Calculated properties

Si(110):H with one Si–H bond per top-layer atom, reaction GeH4 → GeH3* + H* (opening one of the surface's Si-Si bonds), simulation cell cross-section 1.25 nm² by r2SCAN+rVV10 → d_Ge-Si (new bond, product state) 2.39 angstrom, d_H-Si (new bond, product state) 1.49 angstrom